Calculated properties

Within transition-state theory on PBEsol with r2SCAN+rVV10's prefactor, a single Co adatom on Cu(100) with Pb in a quarter of its top layer (remark: not checked against measurements; the adatom is metastable, as it's lower once it enters or rearranges the surface; the added element's arrangement is assumed; the prefactor is assumed, and may be tenfold off) is found to have a site-exchange rate per path with a top-layer atom, 25 °C of 1.2e+08 s⁻¹, a site-exchange rate per path with a top-layer atom, 100 °C of 9.8e+08 s⁻¹, a site-exchange rate per path with a top-layer atom, 250 °C of 1e+10 s⁻¹ and a site-exchange rate per path with a top-layer atom, 400 °C of 3.9e+10 s⁻¹.
Within transition-state theory on PBEsol with r2SCAN+rVV10's prefactor, a single Ag atom adsorbed on Au(100) (remark: the same calculation in r2SCAN+rVV10 missed its lab check on barriers; the prefactor is assumed, and may be tenfold off) is found to have a site-exchange rate per path with a top-layer atom, 25 °C of 14000 s⁻¹, a site-exchange rate per path with a top-layer atom, 100 °C of 650000 s⁻¹, a site-exchange rate per path with a top-layer atom, 250 °C of 5.1e+07 s⁻¹ and a site-exchange rate per path with a top-layer atom, 400 °C of 5.8e+08 s⁻¹.